{"formula": "amorphous In-Ga oxide (In:Ga = 1:2)", "case": "Ga atom (bonded to 5 O; 3.53 Å from the defect) at interstitial H (charge +1; as a hydroxyl; nearest metals Ga at 2.5 Å, In at 2.6 Å, Ga at 2.7 Å, Ga at 2.8 Å and In at 3.2 Å)", "xc": "LAK on r2SCAN geometries", "remark": "such values missed their lab check; a learned potential made the glass", "gallium-71 quadrupolar coupling C_Q [MHz]": 18.9}
{"formula": "F-terminated m-HfO2(-111) (18.3 F nm⁻²)", "case": "surface Hf atom (bonded to 4 F and 4 O; 2.3 Å below the adsorbate-free surface's top heavy atom) beside intact adsorbed AlMe2Cl, coverage 0.76 per nm²", "xc": "r2SCAN ΔSCF on r2SCAN+rVV10 geometries", "remark": "its lab check passed, but had no case like this; the surface is metastable, as it has a lower form; a bond of the surface opens; less sure for a transition metal in a compound", "Hf 4f7/2 core-level shift excluding final-state screening, relative to the same line of the substrate [eV]": 0.99}
{"formula": "monoclinic ZrO2", "sg": "No. 14", "case": "Va_O–La_Zr center, charge -2, spin 1/2, on the O site with 3 Zr at a mean 2.09 Å, about C1 symmetry, nucleus: O with 3 Zr at 2.06 to 2.14 Å, 3.72 Å from the atom with the most spin", "xc": "r2SCAN on HSE06 geometries", "remark": "in a test radical the isotropic part was over 25% off the all-electron value", "isotropic hyperfine interaction with the oxygen-17 nucleus [MHz]": -17.5, "¹⁷O anisotropic HFCC A_aniso (A∥ = A_iso + 2A_aniso) [MHz]": -3.20}
{"formula": "SiO2", "sg": "No. 136", "case": "rutile-type structure, in tension along [110], other stresses relaxed", "xc": "r²SCAN", "remark": "this method missed its lab check; in r2SCAN an instability sets in before the peak", "ideal tensile strength (first maximum of the true stress) [GPa]": 35.8, "ideal strength normalized by Young's modulus": 0.061}
{"formula": "SiH3F(ads) on the mixed Ni–Si termination of NiSi(010) (unit cell edges b < a < c)", "xc": "rev-vdW-DF2", "remark": "this method missed its lab check", "surface binding energy of the adsorbate, Eb (negative if bound) [eV]": -0.90, "E_form (ref. HF(g), SiH4(g), H2(g)) [eV]": -2.00}
{"formula": "gallium zinc oxide (amorphous, 1 Ga per 1 Zn)", "case": "Ga atom (bonded to 4 O; 2.40 Å from the defect) at interstitial H (charge +1; as a hydroxyl; nearest metals Ga at 2.4 Å, Zn at 2.6 Å, Zn at 2.9 Å, Ga at 3.2 Å and Zn at 3.2 Å)", "xc": "r²SCAN", "remark": "not checked against measurements; a learned potential made the glass; includes a lasting rearrangement of the glass; without the cell's charged background, about 0.2 eV higher per unit of positive charge; with the core hole its sign may differ", "Ga 1s binding energy shift without final-state effects, relative to the Ga average in the defect-free film [eV]": -0.11, "initial-state ΔBE(Ga 1s) vs. the same atom without the defect [eV]": 0.10}
{"formula": "Mo diffusion in fcc Ir along the Σ3 (111) symmetric tilt grain boundary with tilt axis [1-10]", "xc": "r²SCAN", "remark": "this method missed its lab check", "ΔE_seg (reference: most stable solute site in bulk Ir, negative = segregation favored) [eV]": -0.08}
{"formula": "the reaction SiCl* + H* → HCl* + Si* on Si/Ti-terminated Ti5Si3(0001)", "xc": "RPBE//rev-vdW-DF2", "remark": "the program warned about an electronic state; only an estimate, as no saddle converged", "activation barrier with respect to the separately adsorbed reactants [eV]": 2.15}
{"formula": "bare Rh(111)", "case": "ordered monolayer of the thiol C6H6S (R-SH → RS* + ½ H2, R = phenyl)", "xc": "r2SCAN+rVV10 on rev-vdW-DF2 geometries", "remark": "this kind of calculation missed its lab check; at one density or more, a ring has leant over, and binds through its carbons", "grafting density σ with minimum energy per molecule (σ = 3.22, 4.02 or 4.6) [molecules/nm²]": 3.22}
{"formula": "anatase TiO2(101) fluorinated to 5.2 terminal and 5.2 bridging F per nm², following replacement of 0.9 O per nm² with 2 F apiece", "case": "1.16 nm² cell", "xc": "rev-vdW-DF2//r2SCAN+rVV10", "remark": "a rebuilt layer, which a real surface needn't reach", "ΔV_vac relative to the unmodified surface, referenced to the bulk-like potential in the slab interior [eV]": -0.25}
{"formula": "one W interstitial in organosilicate glass (SiCOH) with one CH3 per Si", "case": "charge +2, Fermi level at mid-gap, mean over cells' lowest sites", "xc": "r²SCAN", "remark": "not checked against measurements; the glass is a bond-switching model", "formation energy in the W-rich limit (bulk W reference) [eV]": 7.64, "solution energy relative to an isolated W atom [eV]": -0.29}
{"formula": "4H-SiC", "case": "Va_Si–B_C center, on the hexagonal site of C and the hexagonal site of Si, net spin 0 μB at charge +1 and 1 μB at charge 0", "xc": "r²SCAN", "remark": "one charge is never the lowest (negative U); the same atoms are lower as another defect; the spin is unsure; it has rearranged away from the named sites; such energies were too low in their lab check", "Eem^vert (e⁻ capture, initial q = +1) [eV]": 0.27, "vertical absorption energy for exciting an electron from the defect at charge 0 to the conduction band [eV]": 1.32, "Eem^vert (h⁺ capture, initial q = 0) [eV]": 1.29, "vertical optical transition energy for hole ionization at q = +1 [eV]": 2.34}
{"formula": "Si(CH3)3 adsorbed on Al/Cu-terminated η2-CuAl(001) (axes b < c < a)", "xc": "r2SCAN+rVV10//rev-vdW-DF2", "remark": "the same calculation in rev-vdW-DF2 missed its lab check", "E_form (ref. CH4(g), SiH4(g), H2(g)) [eV]": 0.26}
{"formula": "an O vacancy with added S near the interface of amorphous HfO2 on amorphous In2O3", "case": "6.5 Å into the amorphous In2O3 from interface 1", "xc": "HISS", "remark": "one site in one model; a metastable level in HSE06; the glass itself may hold the carrier; the same calculation in HSE06 missed its lab check", "defect level (+2/+1) above EV of a-In2O3 [eV]": 2.64}
{"formula": "interstitial O at the Σ5 (210)[001] symmetric tilt grain boundary in fcc Cu", "case": "one O atom per 0.14 nm² of boundary, pulled along its normal at 0 K with the lateral lattice held, 30-site bicrystal 3.6 Å across at its narrowest with boundaries 12 Å apart, strain counted from the clean bicrystal's length, tension positive", "xc": "GGA-PBEsol", "remark": "a rearranged structure's, as it has already given way in part", "normal component of stress at 24% extension [GPa]": 12.4, "normal component of stress at 27% extension [GPa]": 14.3, "normal component of stress at 28.5% extension [GPa]": 15.1, "normal component of stress at 29.25% extension [GPa]": 15.5}
{"formula": "Al", "sg": "No. 225", "case": "randomly distributed substitutional Ti on Al sites, 2.9 per 100 lattice sites", "xc": "GGA-PBEsol", "RMS atomic displacement from lattice sites [Å]": 0.03, "largest principal lattice strain in any cell vs. the perfect crystal at the same volume (±2 points) [%]": 0.5}